First-principles data

vdW-DF2 run on Al3Pt2 (space group P-3m1), In_{Pt}, x_In = 8.33% finished: density of states within about 0.4 eV of the Fermi level = 0.187 states/eV per atom
r2SCAN+SOC run on Mo5Nb (space group C2/m), neutral v_{Mo} (site 3 of 3), 36 atoms/cell finished: density of states within about 0.4 eV of the Fermi level = 0.636 states/eV per atom
DFT-LDA run on Sc3Mg5 (space group Cmmm), Ta_{Sc} (14-fold site), 1 of 12 replaced finished: density of states within about 0.4 eV of the Fermi level = 0.887 states/eV per atom
HSE06 hybrid DFT run on La3GaAl3 (space group P-1) (remark: doubtful: the cells may differ in a second way, such as a distortion that only some of them made, so their differences needn't come from the stated change) finished: density of states within about 0.4 eV of the Fermi level = 0.482 states/eV per atom
SCAN run on Pd5Ti3 (space group P4/mmm), Be_{Pd} (next to 2 Pd and 8 Ti), x_Be = 5% finished: density of states within about 0.4 eV of the Fermi level = 0.628 states/eV per atom
DFT (PBEsol) run on Ir6VNb (space group P-6m2) finished: density of states within about 0.4 eV of the Fermi level = 0.458 states/eV per atom, shear modulus (Hill average) = 205.7 GPa, Young's modulus (Hill average) = 515.7 GPa, highest zone-centre vibration of the computed cell = 232.2 cm⁻¹, energy of mixing from VIr3 and NbIr3 in the P63/mmc structure = 19.69 meV/atom, Poisson's ratio (Hill average) = 0.253
DFT-LDA run on HfZr4TiSi4 (space group P4/m), neutral B interstitial, 30-atom cell finished: density of states within about 0.4 eV of the Fermi level = 0.675 states/eV per atom
HSE06 hybrid DFT run on Co3FeSc4 (space group I4/mmm), Ga_{Co} (site 1 of 2), 1 of 12 replaced finished: density of states within about 0.4 eV of the Fermi level = 0.283 states/eV per atom
r2SCAN meta-GGA run on ZrRu35 (space group P-6m2) finished: density of states within about 0.4 eV of the Fermi level = 0.809 states/eV per atom
r2SCAN meta-GGA run on ScY3La3Se8 (space group R-3m) finished: density of states within about 0.4 eV of the Fermi level = 0.511 states/eV per atom
r2SCAN+SOC run on ordered Ba0.5Sr0.5ZnSn (space group P-3m1), neutral Zn_{Sn}, 24 atoms/cell finished: density of states within about 0.4 eV of the Fermi level = 0.342 states/eV per atom
SCAN run on SnSi6C (space group P3m1) (remark: doubtful) finished: density of states within about 0.4 eV of the Fermi level = 0.134 states/eV per atom
HSE06 hybrid DFT run on Al (space group Immm), Ir_{Al}, 1 of 48 replaced finished: density of states within about 0.4 eV of the Fermi level = 0.348 states/eV per atom
DFT (PBEsol) run on CuNi4Ti (space group F-43m) finished: density of states within about 0.4 eV of the Fermi level = 0.743 states/eV per atom
r2SCAN meta-GGA run on TaW3S4Se4 (space group Imm2) finished: density of states within about 0.4 eV of the Fermi level = 0.264 states/eV per atom
r2SCAN+SOC run on Nb2TaTiN4 (space group P4mm), neutral v_{N} (next to 1 Nb, 1 Ta and 4 Ti), 32 atoms/cell finished: density of states within about 0.4 eV of the Fermi level = 0.445 states/eV per atom
r2SCAN+SOC run on Mg2ZrPt9 (space group P4/mmm), neutral Mg-on-Pt antisite (site 1 of 4), 24-atom cell finished: density of states within about 0.4 eV of the Fermi level = 0.583 states/eV per atom
r2SCAN meta-GGA run on AlGa2Ca (space group Pnma) finished: density of states within about 0.4 eV of the Fermi level = 0.269 states/eV per atom
LAK run on ordered TaSe1.5Te0.5 (space group P-6m2) finished: density of states within about 0.4 eV of the Fermi level = 0.674 states/eV per atom
DFT-LDA run on CdSnBi2 (space group I-42d) finished: density of states within about 0.4 eV of the Fermi level = 0.200 states/eV per atom
WC run on GaCu2La2 (space group C2/m) finished: density of states within about 0.4 eV of the Fermi level = 0.901 states/eV per atom
DFT (PBEsol) run on ordered TaAs0.4P0.6 (space group P-6m2), Al_{As}, 1 of 6 replaced finished: density of states within about 0.4 eV of the Fermi level = 0.301 states/eV per atom
mBEEF run on Ni2SnSb (space group P-6m2), neutral Sb vacancy, 32-atom cell finished: density of states within about 0.4 eV of the Fermi level = 0.508 states/eV per atom
DFT (PBEsol) run on Pd3Pt2Ba8 (space group C2/m), neutral Pd_{Pt}, 26 atoms/cell finished: density of states within about 0.4 eV of the Fermi level = 0.523 states/eV per atom
r2SCAN meta-GGA run on Ru2Ca2BC (space group P4mm) finished: density of states within about 0.4 eV of the Fermi level = 0.620 states/eV per atom, shear modulus (Hill average) = 31.60 GPa, Young's modulus (Hill average) = 72.04 GPa, energy of mixing from CaRuB and CaRuC in the P4/nmm structure = -4.209 meV/atom, longitudinal speed of sound in a polycrystal = 4.211 km/s, transverse speed of sound in a polycrystal = 2.725 km/s
N12 run on Ag5Al2 (space group P-1) finished: density of states within about 0.4 eV of the Fermi level = 0.279 states/eV per atom
DFT (PBEsol) run on CoHfAs (space group Pnma), neutral v_{Co}, 24 atoms/cell finished: density of states within about 0.4 eV of the Fermi level = 0.490 states/eV per atom
DFT (PBEsol) run on trigonal BaSi2, neutral K_{i}, 54 atoms/cell (remark: doubtful: the cells may differ in a second way, such as a distortion that only some of them made, so their differences needn't come from the stated change) finished: density of states within about 0.4 eV of the Fermi level = 0.363 states/eV per atom
DFT-LDA run on Ca2Zn4Ga3Si (space group P-4m2) finished: density of states within about 0.4 eV of the Fermi level = 0.307 states/eV per atom
HSE06 hybrid DFT run on MgLa2CoC (space group P4/mmm), Al substituting for Co, 1 in 6 finished: density of states within about 0.4 eV of the Fermi level = 0.507 states/eV per atom
r2SCAN meta-GGA run on Ag4CaP2 (space group P42/mnm) finished: density of states within about 0.4 eV of the Fermi level = 0.150 states/eV per atom
r2SCAN meta-GGA run on AuIr3Y4 (space group P4/mmm) finished: density of states within about 0.4 eV of the Fermi level = 0.472 states/eV per atom